DFT results

When Mn3CoSi4 in R3, no. 146 (double counting: fixed, bands: pbesol, kelvin: 600) is calculated with PBEsol+DMFT at 600 K with a fixed double counting, paramagnetic, the E_g (DMFT, paramagnetic) is 0.0 eV, the effective mass enhancement from dynamical mean-field theory is 1.74, the linear specific-heat coefficient γ (DMFT, per f.u.) is 34.1 mJ/(mol K²), the local magnetic moment at long times in dynamical mean-field theory is 0.66 μ_B and the DMFT instantaneous local magnetic moment is 1.97 μ_B. When Tl2Se2O7 in P1 is calculated with r²SCAN, the theoretical density is 5.62 g/cm³, the signed distance to the hull of all other phases (positive above) is 46 meV/atom and the cohesion energy is 3.42 eV atom⁻¹. When Co3Pt in P4/mmm, no. 123 is calculated with r²SCAN+DMFT at 600 K with a fixed double counting, the DMFT magnetic-ion character of the band-edge states (lesser of the two edge values, 0 if there is no gap or a broad band defines it) is 0.00 %. When BiCoGaO6 in P-31c is calculated with r²SCAN+U+rVV10, the magnetization M is 0.00 Bohr magnetons per atom. We ran r²SCAN on Fe2Al5 in P4/mmm, no. 123 and found that its largest local moment is 2.09 μ_B, its saturation magnetization is 0.00 T, its magnitude of the spin polarization at the Fermi level is 0.00 % and its E(lowest non-FM order) − E(FM) is -25 meV per magnetic atom. When Al6Ge in R-3m, no. 166 is calculated with r²SCAN, the magnetization M is 0.00 Bohr magnetons per atom. When Ti6Ge in C2/m, no. 12 is calculated with r²SCAN, the V/N is 16.8 Å3/atom. We ran r²SCAN on TbMo6S8 in R-3 and found that its heat of formation is -1.07 eV atom⁻¹.